First-principles data

* Mg₂Sc₃Ag [P4/mmm]: DFT-PBEsol resistivity times mean free path, ρλ (along c) 13.56 10⁻¹⁶ Ω m²
* Y2Ga [I4/mcm]: DFT (r2SCAN) resistivity times mean free path, ρλ (along c) 12.85 10⁻¹⁶ Ω m²
* Hf2TaC2N [I4mm]: DFT (r2SCAN) resistivity times mean free path, ρλ (along c) 19.13 10⁻¹⁶ Ω m²
* Cu5Si [P-62m]: DFT (r2SCAN) resistivity times mean free path, ρλ (along c) 7.345 10⁻¹⁶ Ω m²
* BaSrCuZn [R3m]: DFT (r2SCAN) resistivity times mean free path, ρλ (along c) 22.68 10⁻¹⁶ Ω m²
* La2Ag2SiZn [P3m1], on the lattice of La2Ag2SiSn: DFT-PBEsol resistivity times mean free path, ρλ (along c) 11.57 10⁻¹⁶ Ω m²
* SrAu₂MgSn [I-4m2]: DFT (r2SCAN) resistivity times mean free path, ρλ (along c) 15.93 10⁻¹⁶ Ω m²
* LuRh₃B₂ [P6/mmm]: DFT-PBEsol resistivity times mean free path, ρλ (along c) 5.562 10⁻¹⁶ Ω m²
* Sc₂C [P6₃/mmc]: DFT-PBEsol resistivity times mean free path, ρλ (along c) 134.5 10⁻¹⁶ Ω m², energy relative to the R-3m structure 47.05 meV/atom
* Ta₂Ge₃ [I4/mmm]: DFT (r2SCAN) resistivity times mean free path, ρλ (along c) 10.36 10⁻¹⁶ Ω m²
* Rh₃Zn [P4/mmm]: DFT-PBEsol resistivity times mean free path, ρλ (along c) 9.726 10⁻¹⁶ Ω m²
* Zr₄Mo [I4/m], using the Ti₄Mo cell parameters: DFT (r2SCAN) resistivity times mean free path, ρλ (along c) 5.195 10⁻¹⁶ Ω m²